First-principles data

[r2SCAN] NaC2N3 (#14): energy above hull = 37 meV/atom, cohesive energy = 5.32 eV/atom, density = 1.98 g/cm³
[r2SCAN] MgPdAu4 (#12): mean Bader basin volume (Mg) = 5.5 Å³, mean Bader basin volume (Pd) = 16.9 Å³, mean Bader basin volume (Au) = 19.7 Å³